Computed values

Formula; Case; Functional; Remark; Result
Ge-Si bond oxidation in an aqueous medium with HO2⁻ as the oxidant (SiGe represented by a Ge(OH)3-SiH3 cluster); 3 further explicit waters, etchant at 1 mol/L, multistep oxidation; ωB97M-V/SMD//B3LYP-D4; this method missed its lab check; "electronic energy of the third intermediate relative to the separated reactants (with the bond broken and nothing in its place) -123.1 kJ/mol; electronic energy of the fourth transition state relative to the separated reactants (Si-O breaks and H transfer) -102.2 kJ/mol; electronic energy of the fourth intermediate relative to the separated reactants (with the bond broken and nothing in its place) -144.9 kJ/mol; electronic energy of the fifth transition state relative to the separated reactants (Ge-O forms, O-O breaks and 2 H transfers) -49.5 kJ/mol; electronic energy of the product complex relative to the isolated reactants -520.8 kJ/mol"
Si3N4 (amorphous); reaction Si-N + NH3 → Si-NH2 + H-N of one molecule with one Si-N bond, at one 1.74 Å bond picked as typical, with the attacked Si bonded to 4 N, and the leaving N to 3 Si at angles of 118° and 124° to the bond, with the molecule beside it, before it reacts; r²SCAN+rVV10; "a learned potential made the glass; other bonds change too"; "q_Bader(attacked Si) 3.08 e; partial charge (Bader) on the leaving N -2.31 e; net atomic charge of the molecule's N from Bader analysis -1.50 e; Bader charge q(H) of the transferred atom 0.51 e"
the reaction CH* + O* → OH* + C* on Ru(10-15); -; rev-vdW-DF2; -; "dTS(C-H), breaking bond 1.32 Å; r(H···O) of the newly forming bond in the transition structure 1.26 Å; absolute value of the transition-state imaginary frequency, frozen slab 1424 1/cm; net atomic Bader charges summed over the adsorbate in the transition state -1.19 e; zero-point energy correction to the forward activation energy -0.11 eV"
clean TiN(100) surface; "reaction AlMe2(OiPr) → C5H12AlO* + H* (by C-H scission, on the surface's metal atoms; AlMe2(OiPr) = isopropoxodimethylaluminium), 1.16 nm² cell"; rev-vdW-DF2//r²SCAN+rVV10; not checked against measurements; reaction energy before product desorption, relative to the separated reactants -1.21 eV
the gas-phase dissociation MnMe2 → MnMe + CH3; -; ωB97M-V//ωB97X-D3(BJ); "not checked against measurements; a ground state's spin is unsure"; BDE at 0 K 2.83 eV
ScCp3 adsorbed on Sc/Si-terminated ScSi(010) (axes c < a < b); -; rev-vdW-DF2; -; "zero-point energy change on adsorption (ΔZPE) -0.06 eV; q_Bader(ads) -0.71 e; adsorbate-induced work function change, one adsorbate per 1.6 nm² -0.01 eV; highest unscaled harmonic adsorbate frequency ω_max 3152 1/cm"
α-cristobalite SiO2(101) with 4.9 Cl per nm²; etch step (*O)3SiCl + HF(g) → (*O)3SiF + HCl(g) (HF replacing Cl), 1.63 nm² cell; r²SCAN+rVV10; not checked against measurements; "adsorption energy E_ads before reaction (negative = exothermic) -0.27 eV; ΔE (separated reactants → separated products) -0.55 eV; reaction energy before product desorption (relative to isolated reactants) -0.76 eV; E_des of the gaseous product 0.21 eV"
non-crystalline In–Ga–Zn oxide with [In]:[Ga]:[Zn] = 3:1:1; "Ga atom (bonded to 4 O; 3.59 Å from the defect) at an O vacancy holding one H (charge +1; as H on metal; the missing O was bonded to 3 In; nearest metals In at 2.0 Å, In at 2.1 Å, In at 2.2 Å, In at 3.2 Å and Ga at 3.6 Å)"; r2SCAN; "such values missed their lab check; a learned potential made the glass"; "quadrupole interaction constant C_Q of the ⁷¹Ga nucleus -18.1 MHz; asymmetry ηQ of the quadrupole coupling tensor 0.29"